Computed values

HSE06 on r2SCAN+rVV10 geometries predicts that Y-doped polar orthorhombic Hf0.5Zr0.5O2 (Pca2₁) with Y on 6.25% of cation sites and charge-compensating vacancies on 1.56% of O sites ((111) film, equibiaxial strain -1%, one SQS realization, cell contents Hf15Zr15Y2O63) (remark: not checked against measurements) has a calculated Eg (counting any defect levels) of 4.9 eV.

LDA gives (Y, Al) co-substituted perovskite SrTiO3 (3 Y on Sr sites and 3 Al on Ti sites per 8 formula units) (one SQS realization, zero-stress geometry, s.g. P1) (remark: not checked against measurements) a calculated Eg of 2.3 eV.

r²SCAN predicts that Lu,Ta-codoped polar orthorhombic ZrO2 (Pca2₁) with 3.12% Lu and 3.12% Ta on the cation sites (zero external stress, random alloy modelled by one Zr30LuTaO64 SQS) (remark: not checked against measurements) has a calculated Eg (counting any defect levels) of 4.1 eV.

HSE06 on r2SCAN+rVV10 geometries gives monoclinic (P21/c) HfO2 with Y on 3.12% of the cation sites, Gd on 3.12% of the cation sites and compensating vacancies on 1.56% of the O sites (stress-free, one quasi-random Hf30YGdO63 cell) (remark: not checked against measurements; 4f levels left out) a calculated Eg (counting any defect levels) of 5.0 eV.